{"compound": "A-type lanthanum sesquioxide", "system": "La-site Ni, charge -2, spin 1/2, about C1 symmetry", "method": "HSE06 hybrid DFT", "total spin population on the La atoms [electrons]": -0.01, "total spin population on the Ni atoms [electrons]": 0.97, "total spin population on the O atoms [electrons]": 0.05}